Task: estimate the r²SCAN result for B4 V3 (Immm) (under uniaxial strain of +1% in the [100] direction) (remark: without LO-TO splitting).
Answer: maximum zone-center phonon frequency (no LO-TO splitting) 907 cm^-1